DFT results

1. La3Pd4Zn2 (space group C2/m): DFT (r2SCAN) field gradient Vzz (Zn) 7.98 ×10²¹ V/m², field gradient's asymmetry (Zn) 0.19, quadrupole coupling size (Zn) 23.6 MHz, highest NQR line (Zn) 7.01 MHz
2. L10 NiPt: DFT (r2SCAN) field gradient Vzz (Ni) 3.18 ×10²¹ V/m², field gradient's asymmetry (Ni) 0.00, quadrupole coupling size (Ni) 12.5 MHz, highest NQR line (Ni) 6.23 MHz